First-principles data

At the r2SCAN meta-GGA level, Ge₃SSe₂ (space group #12) shows a mean atomic volume of 21.3 Å^3/atom.
At the LC-ωPBE level, Pb₆CdS₇ (space group #139) shows a mean atomic volume of 26.1 Å^3/atom.
According to MACE-MPA-0+D3(BJ) (machine-learned potential), BeCd₃Te₃Se (space group #160) has a mean atomic volume of 29.6 Å^3/atom.
At the r2SCAN+D3(BJ)-ATM level, Cd₃ZnSeTe₃ (space group #160) shows a mean atomic volume of 31.4 Å^3/atom.
According to PET-OMAD-S (machine-learned potential), LuNbS₄ (space group #88) has a mean atomic volume of 21.1 Å^3/atom.
At the r2SCAN meta-GGA level, TaNbNi2Ga2 (space group P-4m2) shows a mean atomic volume of 15.5 Å^3/atom.
At the GFN1-xTB (tight binding) level, Al4As3Sb (space group Pmm2) (at 6 GPa) shows a mean atomic volume of 21.0 Å^3/atom.
According to DFT (PBEsol), NiSiO₃ (space group #148) (-1.5% [0001] uniaxial strain) has a mean atomic volume of 8.6 Å^3/atom.
At the rSCAN level, ordered Mg₀.₅Zn₀.₅Te (space group #31) shows a mean atomic volume of 31.1 Å^3/atom.
At the HSE06 hybrid DFT level, TiNb2RuN4 (space group Pmm2) shows a mean atomic volume of 10.6 Å^3/atom.
According to DFT-LDA, IrCu (space group #129) has a mean atomic volume of 12.5 Å^3/atom.
According to DFT (PBEsol), In₃Ga₃N₂P₂As₂ (space group #1) has a mean atomic volume of 19.8 Å^3/atom.
According to DFT (PBEsol), Na₅InO₄ (space group #12) has a mean atomic volume of 15.5 Å^3/atom.
At the DFT (PBEsol) level, TiGeO4 (space group I-4m2) (-2.4% biaxial strain in the (001) plane) shows a mean atomic volume of 10.9 Å^3/atom.
According to HSE06 hybrid DFT, Li₂TlPO₄ (space group #121) (-1.5% [100] uniaxial strain) has a mean atomic volume of 12.6 Å^3/atom.
At the WC level, AuNiO₂ (space group #166) shows a mean atomic volume of 11.3 Å^3/atom.